Compound; Symmetry; Case; Theory; Remark; Result
Cs2PbBrI3(010) surface; Immm, #71; 9.3 Å thick film; GGA-PBEsol; -; valence band maximum below the vacuum level 5.3 eV
KGdS2; R-3m; N substituting for S, 7.14% N; GGA-PBEsol; doubtful: the differences between the cells may be largely numerical noise or rounding; average bond length at the dopant site (3 nearest neighbors) 2.247 angstrom
Hf6PdAs2; P31m, #157; -; SOGGA; -; DOS near E_F (about ±0.4 eV) 0.597 states/eV per atom
K2NaNbSe4(100) surface; I-42m, #121; 12.0 Å thick film; HSE06; -; CBM depth below vacuum 3.7 eV
K2TaRuO6; Fm-3m, #225; molybdenum on the tantalum site (Mo_Ta), 1 of 4 replaced; SCAN; "not the ground state; doubtful: the run may have ended in a false, metastable or unconverged electronic or spin state"; "DOS near E_F (about ±0.4 eV) 0.494 states/eV per atom; net magnetic moment of the simulation cell (spin only) 0.000 μB; maximum spin magnetic moment on a single atom 0.000 μB"
Sc3Zn2In(101) surface; P4/mmm, #123; 9.5 Å thick film; r2SCAN+SOC; -; workfunction 3.6 eV
Sr5Se4Te; I4/m; -; GGA-PBEsol; -; average volume per atom 31 A^3/atom
Hf2N2O(100) surface; C2/m, #12; 17.7 Å thick film; r²SCAN; -; E_surf 1.8 J m-2
Y4AgAl3(110) surface; P4/mmm, #123; 5.0 Å thick film; r²SCAN; -; E_surf 1.1 J m-2
ZrIrSi(100) surface; Pnma, #62; 9.8 Å thick film; r2SCAN+SOC; -; DOS near E_F (about ±0.2 eV) 0.483 states/eV per atom
Y3Pd2Zn(10-10) surface; P-3m1, #164; 8.5 Å thick film; r²SCAN; -; E_surf 1.2 J m-2
YAg7Al5; C2, #5; germanium on the aluminum site (Ge_Al) (next to 6 Ag and 4 Al), 1 of 10 replaced; AM05; -; DOS near E_F (about ±0.4 eV) 0.304 states/eV per atom
chalcopyrite copper aluminum diselenide; -; silver on the aluminum site (Ag_Al), 1 of 8 replaced; vdW-DF2; doubtful: the moment doesn't fit the electron count, so bands are partly filled on this k-mesh; "net magnetic moment of the simulation cell (spin only) 0.532 μB; maximum spin magnetic moment on a single atom 0.029 μB"
ordered In0.75Ga0.25As; Pm, #6; phosphorus on the arsenic site (P_As) (site 4 of 4), 1 of 16 replaced; r²SCAN; -; "lattice parameter a 6.949 angstrom; b 4.217 angstrom; c-axis length 7.320 angstrom; average bond length at the dopant site (4 nearest neighbors) 2.530 angstrom; ΔV/V (per-atom volumes) -0.651 %"
Ba2CdAsBi; Cmc21; -; HISS; -; computed min. direct gap 0.601 eV
NbSn2Te2S2Se2; Cm; -; r2SCAN+D3(BJ); -; "mean S–neighbor distance (3 nearest neighbors) 2.582 angstrom; mean Te–neighbor distance (3 nearest neighbors) 2.897 angstrom"
Sn4Se3SC4N4F4; Pm; -; optPBE-vdW; -; energy relative to the composition-weighted average of SnSCNF and SnSeCNF in their Pnma forms 0.132 meV per atom
BaB2SnO6; R-3; In substituting for Sn, 1 in 4; mTASK; -; "net magnetic moment of the simulation cell (spin only) 1 μB; maximum spin magnetic moment on a single atom 0.093 μB"
FrK2F3; P-3m1, #164; -; PBEsol+SOC; doubtful: it includes the strain energy of another functional's geometry; formation energy -2.6 eV per atom
Hf4NbC5(100) surface; I4/m, #87; 3.6 Å thick film; r2SCAN+SOC; -; workfunction 3.8 eV
Mg2AuAl; Fmmm, #69; -; PET-MAD-S 1.6 (machine-learned potential); -; average volume per atom 18 A^3/atom
ZrNb3Ru; R3m, #160; -; PET-OMAD-S (machine-learned potential); -; "polycrystalline transverse sound velocity 2.491 km s⁻¹; Debye temperature from elastic constants 323.1 K"
La3Al2Sn2; Immm; (100) surface, 8.8 Å film; GGA-PBEsol; -; workfunction 3.5 eV
MgGa2SiN4(100) surface; I-42m, #121; 11.4 Å thick film; PET-OMAD-S (machine-learned potential); -; E_surf 3.2 J m-2
SrMgZn2F8(010) surface; Cmmm, #65; 10.6 Å thick film; r²SCAN; -; CBM depth below vacuum 2.6 eV
MgZn2Se2S; Cm, #8; -; GGA-PBEsol; -; "threshold energy for strong absorption (10 per micrometer) 3.216 eV; reflectance at 589 nm 23.41 %; n at 589 nm 2.860; imaginary refractive index (589 nm) 0.196; n at 193 nm 2.060; imaginary refractive index (193 nm) 1.770"
Fr2LiInCl6; Fm-3m, #225; neutral krypton at an interstitial site (Kr_i), 40-atom simulation cell; r2SCAN+D4; -; "computed widest band gap in the vicinity of the Fermi level 3.047 eV; computed electronic gap between occupied and empty levels 3.047 eV"
Cs2Ga3; I4/mmm, #139; -; PET-MAD-S 1.6 (machine-learned potential); -; "elastic stiffness constant C44 17.40 GPa; Voigt-Reuss-Hill Poisson ratio ν_VRH 0.186; longitudinal wave velocity of the polycrystalline aggregate 3.099 km s⁻¹; polycrystalline transverse sound velocity 1.924 km s⁻¹; Debye temperature from elastic constants 199.8 K"
LaRhSn3; I4mm, #107; -; optPBE-vdW; doubtful: it includes the strain energy of another functional's geometry; formation energy -0.6 eV per atom
Ca3NiAl3Si2(10-10) surface; P-62m, #189; 17.7 Å thick film; r²SCAN; -; E_surf 1.1 J m-2
Sc2Cu2Sn(110) surface; Cmmm, #65; 7.9 Å thick film; HISS; -; DOS near E_F (about ±0.2 eV) 0.522 states/eV per atom
InGaAl4P2Sb4; Cm, #8; -; GGA-PBEsol; -; average volume per atom 27 A^3/atom